{"formula": "Fe1 Mn2 Sn3", "sg": "Cmmm", "xc": "r2SCAN+rVV10", "maximum magnetic moment on an individual atom [μB]": 3.26, "saturation magnetisation μ_0M_s [T]": 0.00, "absolute DOS spin polarization at EF [%]": 0.00, "lowest energy among non-FM spin configurations, referenced to FM [meV per magnetic atom]": -9}
{"formula": "I3 Li1 Mn1", "sg": "C2/m", "xc": "r2SCAN+U+rVV10", "maximum magnetic moment on an individual atom [μB]": 4.50, "saturation magnetisation μ_0M_s [T]": 0.00, "lowest energy among non-FM spin configurations, referenced to FM [meV per magnetic atom]": -19}
{"formula": "Cu1 Mg5 O6", "sg": "C2/m", "xc": "r2SCAN", "maximum magnetic moment on an individual atom [μB]": 0.67, "saturation magnetisation μ_0M_s [T]": 0.00, "lowest energy among non-FM spin configurations, referenced to FM [meV per magnetic atom]": -5}
{"formula": "N16 Pt7 Ru1", "sg": "R-3", "xc": "r2SCAN", "maximum magnetic moment on an individual atom [μB]": 0.68, "saturation magnetisation μ_0M_s [T]": 0.00, "absolute DOS spin polarization at EF [%]": 0.00, "lowest energy among non-FM spin configurations, referenced to FM [meV per magnetic atom]": -4}